{"compound": "CoCuAl6", "space_group": "Pmmm", "method": "TM", "N(E) within ~0.4 eV of EF [states/eV per atom]": 0.451}
{"compound": "AgGa2Sc8", "space_group": "C2/m, No. 12", "system": "(110) face, 4.4 Å thick film", "method": "HSE06 hybrid DFT", "calculated band gap [eV]": 0.0}
{"compound": "orthorhombic calcium zirconium oxide", "system": "Ca-site Ta, dopant: Ta, 12.5%", "method": "GAM", "total magnetic moment per cell [Bohr magnetons]": 0.999, "maximum spin magnetic moment on a single atom [Bohr magnetons]": 0.585}
{"compound": "Ca4Mg", "space_group": "I4/m, No. 87", "method": "PET-OMat-S (machine-learned potential)", "formation energy from the elements [eV atom⁻¹]": 0.0}
{"compound": "Y3CBi", "space_group": "P4/mbm", "system": "(101) surface, 7.9 Å film", "method": "r2SCAN meta-GGA", "specific surface energy [J/m^2]": 1.1}
{"compound": "MgO3Sn2", "space_group": "Pmm2, No. 25", "method": "HSE06+D3", "volume per atom [Å³/atom]": 17}
{"compound": "Au2RhSc", "space_group": "I4/mmm, No. 139", "system": "(100) face, 5.8 Å thick film", "method": "DFT-LDA", "remark": "doubtful", "N(E) within ~0.2 eV of EF [states/eV per atom]": 0.853}
{"compound": "B19 IrW", "space_group": "Pmma, No. 51", "method": "DFT (PBEsol)", "formation energy from the elements [eV atom⁻¹]": -0.3}
{"compound": "AgMnS4Zn2", "space_group": "I-42m, No. 121", "system": "Zn-site Ga, 1/8 substitution", "method": "r2SCAN meta-GGA", "N(E) within ~0.4 eV of EF [states/eV per atom]": 0.270, "near-EF spin polarization [%]": 94.98, "total magnetic moment per cell [Bohr magnetons]": 17, "maximum spin magnetic moment on a single atom [Bohr magnetons]": 4.064}
{"compound": "PtSe6TiV", "space_group": "Cm, No. 8", "system": "2D sheet, 1-layer", "method": "rVV10", "cleavage energy [J/m^2]": 0.4}
{"compound": "La4SSbSe2", "space_group": "Imma, No. 74", "system": "(110) face, 15.2 Å thick film", "method": "DFT (PBEsol)", "vacuum work function [eV]": 2.9}
{"compound": "ThCr2Si2-type Fe2Ge2Np", "method": "DFT-LDA", "formation energy from the elements [eV atom⁻¹]": -0.1}
{"compound": "La2Cu3GaGe4", "space_group": "P-4m2", "system": "Pb substituting for Ge (site 1 of 3), 1 in 16", "method": "DFT (PBEsol)", "N(E) within ~0.4 eV of EF [states/eV per atom]": 0.271}
{"compound": "CuPSr", "space_group": "P-6m2, No. 187", "method": "DFT (PBEsol)", "formation energy from the elements [eV atom⁻¹]": -0.8}
{"compound": "Al2O5V", "space_group": "Cmcm, No. 63", "system": "(001) face, 9.6 Å thick film", "method": "r2SCAN+D3(BJ)-ATM", "maximum spin magnetic moment on a single atom [Bohr magnetons]": 0.784}
{"compound": "AgBa2Mg3", "space_group": "R-3m, No. 166", "method": "TASK", "N(E) within ~0.4 eV of EF [states/eV per atom]": 0.735}
{"compound": "CaFHO", "space_group": "Pmn2_1, No. 31", "system": "(100) face, 5.3 Å thick film", "method": "DFT-LDA", "electron affinity [eV]": 1.8}
{"compound": "PbSnTe2", "space_group": "Amm2, No. 38", "system": "Sn-site Ga, 1/6 substitution", "method": "DFT-LDA", "remark": "doubtful: it includes the strain energy of another functional's geometry", "substitution energy E_sub [eV]": 0.5}
{"compound": "Sr3TaTi2O9", "space_group": "P-3m1", "method": "r2SCAN meta-GGA", "N(E) within ~0.4 eV of EF [states/eV per atom]": 0.205}
{"compound": "CdCu2S4Si", "space_group": "I-42m, No. 121", "system": "(100) face, 13.5 Å thick film", "method": "HSE06 hybrid DFT", "electron affinity [eV]": 4.8}
{"compound": "Np2Se5", "space_group": "P42/nmc", "system": "(001) surface, 15.5 Å film", "method": "rVV10", "remark": "doubtful: it includes the strain energy of another functional's geometry", "specific surface energy [J/m^2]": 0.5}
{"compound": "Ge2Si", "space_group": "Cmc21", "method": "HSE06 hybrid DFT", "volume per atom [Å³/atom]": 22}
{"compound": "GaN3Sc4", "space_group": "P6_3/mmc, No. 194", "system": "Sc-site W (3-fold site), dopant: W, 12.5%", "method": "HISS+SOC", "N(E) within ~0.4 eV of EF [states/eV per atom]": 0.226}
{"compound": "A15 trimolybdenum silicide", "system": "Mo-site Na, 1/24 substitution", "method": "r2SCAN meta-GGA", "cell length a [Å]": 4.893, "average of the 14 shortest interatomic distances from the doping site [Å]": 2.853, "relative change in mean atomic volume [%]": 0.467}